DFT results

Calculations on copper cluster (n = 3) on a bare monoclinic-phase HfO2(-111) substrate (lowest flat-lying form) with r2SCAN+rVV10 yield a minimum Cu-Cu interatomic distance in the cluster of 2.29 Å, a shortest distance to a surface O atom of 1.90 Å, a net Bader charge of the cluster of 0.16 e, a net spin magnetization of the cluster by Hirshfeld partitioning of 0.6 μ_B and an E_adh (vs. isolated cluster at its as-adsorbed geometry, positive if bound) of 3.56 eV. With r2SCAN+rVV10, we obtain for Cu4/Cu(100) (lowest flat-lying form) a minimum Cu-Cu interatomic distance in the cluster of 2.46 Å, a shortest distance to a surface Cu atom of 2.40 Å, a net Bader charge of the cluster of -0.07 e, a net spin magnetization of the cluster by Hirshfeld partitioning of 0.0 μ_B and an E_adh (vs. isolated cluster at its as-adsorbed geometry, positive if bound) of 9.31 eV.